Task: estimate the DFT (r2SCAN) result for arsenic replacing selenium (next to 6 Pb) in MgPb5SSe5 (No. 10) (1/10 substitution).
Answer: lattice constant a 7.377 Å, lattice parameter b 4.233 Å, c lattice constant 10.46 Å, doped-site bond distance d_avg, averaged over the 6 nearest neighbours 2.972 Å and relative change in volume per atom -1.252 %

Q: What does MS2 give for a neutral gallium antisite on the indium site in InGaB2N4 (No. 121) (72-atom supercell, referenced to the pure elements) (remark: doubtful: it includes the strain energy of another functional's geometry)?
A: The formation energy E_f is -2.53 eV.

Q: What does r²SCAN-L give for lithium replacing cadmium in Mg2CdZn2O5 (No. 119) (1/5 substitution) (remark: doubtful: it includes the strain energy of another functional's geometry)?
A: The substitutional energy is 0.15 eV.

Q: What does HISS give for ScBi2SbSe6 (No. 8)?
A: The calculated lowest direct bandgap is 1.786 eV and the directionally averaged hole effective mass (harmonic mean) is 0.659 m_0.

Task: estimate the DFT (r2SCAN) result for the (100) face of Li2SrAsH (No. 63) (6.3 Å slab).
Answer: E_surf 0.74 J m⁻²

Task: estimate the PET-OMat-S (machine-learned potential) result for Ti3Rh3Pt3CuPd2 (P-1).
Answer: isotropic shear modulus μ (Hill approximation) 104.2 GPa, Young's modulus (Voigt–Reuss–Hill average) 268.0 GPa, highest Γ-point phonon frequency of the simulation cell 236.9 1/cm, ΔE_mix vs. Pmmm TiRhPtPd and Pmmm TiRhPtCu -0.479 meV per atom, Poisson's ratio (Voigt–Reuss–Hill average) 0.287 and polycrystalline P-wave velocity 5.293 km s⁻¹

Q: What does HSE06+D3(BJ) give for a neutral S interstitial in Hf2ZrS4Se2 (P3m1) (36-atom cell)?
A: The calculated largest eigenvalue gap in the neighborhood of the Fermi level is 1.278 eV and the calculated ε(lowest unoccupied) − ε(highest occupied) is 1.278 eV.

Q: What does rMS-RPBEl give for a neutral hafnium antisite on the zirconium site (site 1 of 2) in Hf2Zr2Se5Te3 (No. 156) (36-atom supercell, referenced to the pure elements) (remark: doubtful: it includes the strain energy of another functional's geometry)?
A: The formation energy E_f is 0.18 eV.

Q: What does HISS give for a sheet of VSe2 (vanadium(IV) selenide) (No. 160) (number of layers: 1)?
A: The net spin moment is 0.33 μ_B/atom.

Task: estimate the DFT (r2SCAN) result for antimony replacing germanium (next to 1 Ge, 4 Hf and 4 Ta) in Hf2Ta3Ge4 (No. 14) (1/16 substitution).
Answer: substitutional energy 1.48 eV

Q: What does PBEsol+SOC give for the (101) surface of Mn2FeAl3 (P4/mmm) (5.4 Å film)?
A: The net spin moment is 1.15 μ_B/atom.

Q: What does DFT (r2SCAN) give for a neutral tellurium monovacancy (site 2 of 2) in Y6Si2AsTe3 (No. 2) (36-atom host supercell)?
A: The average displacement of first-nearest-neighbor atoms away from the defect site is -0.011 Å and the largest atomic shift in the host crystal is 0.033 Å.